First-principles data

a-HfO₂ (6.7 OH/nm²), reaction MoOCl4 → MoOCl3* + Cl*, 1.19 nm² cell / r2SCAN+rVV10 (remark: this method missed its lab check on barriers; a lower path may exist; a proton moves first, over the path's highest saddle; one patch of a glass that a learned potential made) / transition-state energy of a proton's move on adsorption (relative to the separated reactants): -0.42 eV
pristine TiN(100), reaction RuCpEt(CO)2 → C9H9O2Ru* + H* (by C-H scission, with the H going to the surface's N; RuCpEt(CO)2 = dicarbonyl(cyclopentadienyl)(ethyl)ruthenium), 1.16 nm² cell / RPBE//r2SCAN+rVV10 (remark: not checked against measurements) / reaction energy from the separated reactants to the adsorbed products: 1.47 eV
w-CoO(0001) with a bridging OH density of 5.7 × 10¹⁴ cm⁻² (Co native oxide model), reaction O-H* + Si(nPr)(OMe)3 → O-Si(nPr)(OMe)2* + MeOH (Si(nPr)(OMe)3 = trimethoxy(propyl)silane), 1.40 nm² cell / r2SCAN+rVV10 / Si–O bond length of the newly formed bond in the product: 1.60 Å
amorphous WO₃ surface bearing 4.1 OH groups per square nanometer, a model of the native oxide on W metal, reaction C6H11O* + H2 → C6H12O + H* at a full inhibitor layer of 3-hexyne (bound by hexyne + H* → C6H11*; 2.7 per nm²), 1.46 nm² cell, gas at 10 Pa / transition-state theory on r2SCAN+rVV10 (remark: this method missed its lab check on layers' densities and losses; one patch of a glass that a learned potential made; the loss may only thin the layer) / log10 of the site-normalised net rate (s⁻¹) at 150 °C, parallel reactions not considered: -24.9 / log10 of the site-normalised net rate (s⁻¹) at 250 °C, parallel reactions not considered: -19.6 / log10 of the site-normalised net rate (s⁻¹) at 350 °C, parallel reactions not considered: -16.0 / log10 of the site-normalised net rate (s⁻¹) at 450 °C, parallel reactions not considered: -13.5
clean Mo(110) surface, H2 adsorbed on a full inhibitor layer of (diethylamino)trimethylsilane (bound by SiMe3(NEt2) → C4H10N* + SiC3H9*; 1.3 per nm²), 1.54 nm² cell, gas at 10 Pa / transition-state theory on rev-vdW-DF2//r2SCAN+rVV10 (remark: r2SCAN+rVV10 missed its lab check on layers' densities and losses) / log10 θ_mol,eq (fractional, non-reactive) at 250 °C: -9.5
clean Cu(111) surface, reaction [C3H7O]* + Ru(EtCp)2 → EtCp* + [C3H7O]Ru(EtCp) (Ru(EtCp)2 = bis(ethylcyclopentadienyl)ruthenium) at a full inhibitor layer of isopropanol (bound by iPrOH → C3H7O* + ½ H2; 3.4 per nm²), less one molecule per cell,, 1.48 nm² cell, gas at 10 Pa / transition-state theory on rev-vdW-DF2//r2SCAN+rVV10 (remark: not checked against measurements; a lower path may exist; an inhibitor lifts off the surface, over an unknown barrier; from a constrained structure, not a true saddle; the true top may be higher; with estimated vibrations) / log10[k(250 °C)/s⁻¹] for the adsorbed precursor state reacting: -15.7
bare W(110), reaction MoO2(acac)2 → C10H13MoO6* + H* (by C-H scission; MoO2(acac)2 = bis(acetylacetonato)dioxomolybdenum) at a full inhibitor layer of (dimethylamino)trimethylsilane (bound by SiMe3(NMe2) → SiC5H14N* + ½ H2; 2.0 per nm²), less one molecule per cell,, 1.48 nm² cell, gas at 10 Pa / transition-state theory on r2SCAN+rVV10 (remark: not checked against measurements; with estimated vibrations) / log10 of the site-normalised net rate (s⁻¹) at 150 °C, parallel reactions not considered: 4.2 / log10 of the site-normalised net rate (s⁻¹) at 250 °C, parallel reactions not considered: 4.1 / log10 of the site-normalised net rate (s⁻¹) at 350 °C, parallel reactions not considered: 4.1
bare Ru(0001), inhibitor layer of pinacolborane (bound by HBpin → BC6H12O2* + ½ H2), 1.57 nm² cell / RPBE//r2SCAN+rVV10 (remark: r2SCAN+rVV10 missed its lab check on layers' densities and losses) / saturation density of molecules, until sites are exhausted or further molecules bind over 1.3 eV more weakly than the first: 2.5 molecules per nm²